{"compound": "Ti4SnN2O", "space_group": "P-6m2", "system": "(11-20) surface, 6.1 Å film", "method": "r²SCAN", "electronic DOS in a window of about ±0.2 eV centered on the Fermi energy [states/eV per atom]": 0.631}
{"compound": "CaCu2Al2", "space_group": "P4/nmm", "system": "(1 0 0) facet, 4.1 Å slab", "method": "GGA-PBEsol", "surface energy σ [J/m²]": 1.2}
{"compound": "CrCo5", "system": "(100)-cut slab, slab thickness ca. 7 Å, Miller indices {110} in the underlying cubic lattice, Rh substitution at the outermost Co positions", "method": "r²SCAN", "remark": "doubtful", "electronic DOS in a window of about ±0.2 eV centered on the Fermi energy [states/eV per atom]": 0.963, "spin polarization P close to the Fermi level [%]": -61.21, "largest on-site spin moment [μ_B]": 2.372}
{"compound": "rubidium permanganate", "space_group": "Pnma", "system": "(0 0 1) facet, 11.4 Å slab", "method": "r²SCAN", "calculated Eg (direct) [eV]": 2.321}